First-principles data

* AlCsS2 [C2/c]: r2SCAN+rVV10 with independent particles and HSE06's gap, at 589 nm birefringence at 589 nm (if below the direct band gap) 0.002, index of refraction at λ = 589 nm (if hν is below the direct bandgap) 2.04
* MoTe2O7 [P21/c]: r2SCAN+rVV10 with independent particles and HSE06's gap, at 589 nm birefringence at 589 nm (if below the direct band gap) 0.105, index of refraction at λ = 589 nm (if hν is below the direct bandgap) 2.27
* wolframite InTaO4 [P2/c]: r2SCAN with independent particles and HSE06's gap, at 589 nm birefringence at 589 nm (if below the direct band gap) 0.068, index of refraction at λ = 589 nm (if hν is below the direct bandgap) 2.10
* Ta2O5 [C2]: r2SCAN with independent particles and HSE06's gap, at 589 nm birefringence at 589 nm (if below the direct band gap) 0.288, index of refraction at λ = 589 nm (if hν is below the direct bandgap) 2.34
* TiGeO4 [Cmmm]: r2SCAN with independent particles and HSE06's gap, at 589 nm birefringence at 589 nm (if below the direct band gap) 0.168, index of refraction at λ = 589 nm (if hν is below the direct bandgap) 2.27
* Be5Te3Se2 [I-4m2]: r2SCAN with independent particles and HSE06's gap, at 589 nm birefringence at 589 nm (if below the direct band gap) 0.014, index of refraction at λ = 589 nm (if hν is below the direct bandgap) 2.65
* Mo3Sc2O12 [Pbcn]: r2SCAN with independent particles and HSE06's gap, at 589 nm birefringence at 589 nm (if below the direct band gap) 0.011, index of refraction at λ = 589 nm (if hν is below the direct bandgap) 1.90
* La2Pb4O7 [P-1]: r2SCAN with independent particles and HSE06's gap, at 589 nm birefringence at 589 nm (if below the direct band gap) 0.104, index of refraction at λ = 589 nm (if hν is below the direct bandgap) 2.23
* AlGa3N4 [Pm]: r2SCAN with independent particles and G0W0's gap, at 589 nm birefringence at 589 nm (if below the direct band gap) 0.028, index of refraction at λ = 589 nm (if hν is below the direct bandgap) 2.17
* BiLiSiO4 [Pnma]: r2SCAN with independent particles and HSE06's gap, at 589 nm birefringence at 589 nm (if below the direct band gap) 0.056, index of refraction at λ = 589 nm (if hν is below the direct bandgap) 2.00
* MoTaCa2O6 [P21/c]: r2SCAN with independent particles and HSE06's gap, at 589 nm birefringence at 589 nm (if below the direct band gap) 0.057, index of refraction at λ = 589 nm (if hν is below the direct bandgap) 2.42
* AgPN2 [I-42d]: r2SCAN with independent particles and HSE06's gap, at 589 nm birefringence at 589 nm (if below the direct band gap) 0.041, index of refraction at λ = 589 nm (if hν is below the direct bandgap) 2.30
* W3Gd2O12 [Pbcn]: r2SCAN+U with independent particles and r2SCAN+U's gap, at 589 nm birefringence at 589 nm (if below the direct band gap) 0.007, index of refraction at λ = 589 nm (if hν is below the direct bandgap) 1.80
* perovskite ScGdO3: r2SCAN with independent particles and HSE06's gap, at 589 nm birefringence at 589 nm (if below the direct band gap) 0.049, index of refraction at λ = 589 nm (if hν is below the direct bandgap) 2.05
* InZn3CuS5 [P1]: r2SCAN+rVV10 with independent particles and HSE06's gap, at 589 nm birefringence at 589 nm (if below the direct band gap) 0.037, index of refraction at λ = 589 nm (if hν is below the direct bandgap) 2.58
* KSi3As3 [Pbam]: r2SCAN with independent particles and G0W0's gap, at 589 nm birefringence at 589 nm (if below the direct band gap) 0.339, index of refraction at λ = 589 nm (if hν is below the direct bandgap) 3.03